{"compound": "rhombohedral ZnPbPAs", "space_group": "R3m, rhombohedral", "method": "PBEsol", "elastic constant C33 [GPa]": 108.2, "elastic constant C44 [GPa]": 17.91, "Poisson's ratio (Hill average)": 0.302, "longitudinal speed of sound in a polycrystal [km/s]": 3.796, "transverse speed of sound in a polycrystal [km/s]": 2.022, "elastic Debye temperature [K]": 231.1}
{"compound": "monoclinic CdZn2SSe2", "space_group": "Cm, monoclinic", "system": "+2% uniaxial strain along [100]", "method": "PBEsol", "remark": "doubtful", "static dielectric constant": 10.6}
{"compound": "cubic Mo-Pb compound Mo3Pb", "space_group": "Pm-3n, cubic", "system": "on the lattice of Mo3Sn", "method": "HSE06", "remark": "without LO-TO splitting", "highest zone-center phonon frequency [cm⁻¹]": 236}
{"compound": "tetragonal CsRbK4Te2H2", "space_group": "I4/mmm, tetragonal", "system": "-3% uniaxial strain along [110]", "method": "M08-SO", "computed band gap [eV]": 4.65}
{"compound": "tetragonal Be-Zn compound BeZn2", "space_group": "I4/mmm, tetragonal", "method": "r2SCAN", "resistivity times mean free path, ρλ (along c) [10⁻¹⁶ Ω m²]": 9.448}
{"compound": "monoclinic KNa2POS3", "space_group": "Cm, monoclinic", "system": "at 1 GPa", "method": "DD-PBE0", "computed band gap [eV]": 5.49}
{"compound": "rhombohedral Li4SrSb2 (lithium strontium antimonide)", "space_group": "R-3m, rhombohedral", "system": "+1.5% shear strain between [1-100] and [0001]", "method": "HSE06", "lowest optical phonon at the zone centre (negative if imaginary) [cm⁻¹]": 65.34}
{"compound": "monoclinic La3NOS2", "space_group": "C2/m, monoclinic", "method": "SevenNet-l3i5+D3(BJ) (machine-learned potential)", "remark": "without LO-TO splitting", "highest zone-center phonon frequency [cm⁻¹]": 553}